First-principles data

[DFT-PBEsol] CaLa2Zn (P4/mmm, no. 123): room-temperature resistivity = 75.0 μΩ·cm
[DFT-r2SCAN] CaMg6Sc (P-6m2, no. 187): room-temperature resistivity = 17.6 μΩ·cm
[DFT-PBEsol] MgSr5 (P-62m, no. 189), lattice parameters set to Ca5Mg values (remark: doubtful): room-temperature resistivity = 87.8 μΩ·cm
[DFT-PBEsol] P4TaVW2 (P-6m2, no. 187): room-temperature resistivity = 15.8 μΩ·cm
[DFT-r2SCAN] AlY2Zn (P4/mmm, no. 123) (remark: doubtful: two programs disagree under PBEsol): room-temperature resistivity = 33.8 μΩ·cm
[DFT-PBEsol] CZr3 (R-3c, no. 167): room-temperature resistivity = 78.0 μΩ·cm
[DFT-PBEsol] GaLa3Mg2 (Cmmm, no. 65): room-temperature resistivity = 125.7 μΩ·cm
[DFT-PBEsol] CaCdSi (P4/nmm): room-temperature resistivity = 48.8 μΩ·cm
[DFT-PBEsol] SeSiY2 (P4/mmm, no. 123): room-temperature resistivity = 18.0 μΩ·cm
[DFT-r2SCAN] HfNb2TaN4 (P3m1), on the lattice of HfNb2VN4: room-temperature resistivity = 28.2 μΩ·cm
[DFT-r2SCAN] TiW3 (Fm-3m, no. 225), lattice parameters set to W3Mo values: room-temperature resistivity = 7.7 μΩ·cm
[DFT-PBEsol] CaPdSi (P4/nmm): room-temperature resistivity = 28.7 μΩ·cm
[DFT-r2SCAN] Ba3La (Pm-3m, no. 221) (remark: doubtful): room-temperature resistivity = 220.8 μΩ·cm
[DFT-r2SCAN] ordered Sr0.5Ca0.5Ag (P4/mmm, no. 123): room-temperature resistivity = 14.7 μΩ·cm
[DFT-PBEsol] NNiSiY (P4/nmm, no. 129), lattice parameters set to LaNiSiN values: room-temperature resistivity = 38.4 μΩ·cm
[DFT-r2SCAN] GaPdRuTi (I-4m2, no. 119): room-temperature resistivity = 24.4 μΩ·cm